When As₆CdGe₃Zn₂ in C2, monoclinic is calculated with r2SCAN+SOC, the electronic density of states near the Fermi level (within about 0.4 eV) is 0.093 states/eV per atom.
We ran r2SCAN+SOC on Pb4Zn2Se5Te in P-3m1 and found that its electronic density of states near the Fermi level (within about 0.4 eV) is 0.075 states/eV per atom.
We ran DFT (r2SCAN) on Al₃AsInN₂P in Cm, monoclinic and found that its electronic density of states near the Fermi level (within about 0.4 eV) is 0.107 states/eV per atom, its highest Γ-point phonon frequency of the simulation cell is 663.9 1/cm and its energy of mixing ΔE_mix (reference states: In₄N₂PAs and Al₄N₂PAs, both in space group Cm) is 91.82 meV/atom.
When Cd₂Pd₃Si in R-3m, rhombohedral is calculated with DFT (r2SCAN), the electronic density of states near the Fermi level (within about 0.4 eV) is 0.270 states/eV per atom and the highest Γ-point phonon frequency of the simulation cell is 407.6 1/cm.
When MnAsSe4 in P-1 is calculated with r2SCAN+rVV10, the electronic density of states near the Fermi level (within about 0.4 eV) is 0.302 states/eV per atom, the spin polarization near the Fermi level is 10.73 % and the highest spin magnetic moment among all atomic sites is 3.152 μ_B.
When ordered MnSe₀.₁₂₅Te₀.₈₇₅ in P3m1, trigonal is calculated with rVV10 (remark: not the ground state), the electronic density of states near the Fermi level (within about 0.4 eV) is 0.868 states/eV per atom, the spin polarization near the Fermi level is -77.08 % and the highest spin magnetic moment among all atomic sites is 4.368 μ_B.
We ran HSE03 on TaNb2Ru6Pt3 in C2/m and found that its electronic density of states near the Fermi level (within about 0.4 eV) is 0.517 states/eV per atom and its energy of mixing ΔE_mix (reference states: NbRu₂Pt and TaRu₂Pt, both in space group P4/mmm) is -0.076 meV/atom.
We ran DFT (PBEsol) on pyrite-type cobalt ditelluride and found that its electronic density of states near the Fermi level (within about 0.4 eV) is 0.669 states/eV per atom.
When A15 AlMo₃ is calculated with DFT (PBEsol), the electronic density of states near the Fermi level (within about 0.4 eV) is 0.431 states/eV per atom, the modulus of rigidity (Hill average) is 130.4 GPa, the Hill-averaged Young's modulus is 331.4 GPa, the C11 is 461.9 GPa, the C12 is 129.8 GPa and the C44 is 110.9 GPa.
When Ge₃Nb₂Si₅W₂ in P4mm, tetragonal is calculated with r2SCAN+rVV10, the electronic density of states near the Fermi level (within about 0.4 eV) is 0.245 states/eV per atom.
We ran hybrid DFT (HSE06) on W3Li2 in I4/mmm and found that its electronic density of states near the Fermi level (within about 0.4 eV) is 0.647 states/eV per atom and its highest Γ-point phonon frequency of the simulation cell is 435.0 1/cm.
When α-zirconium in P6₃/mmc, hexagonal is calculated with hybrid DFT (HSE06), the electronic density of states near the Fermi level (within about 0.4 eV) is 0.714 states/eV per atom.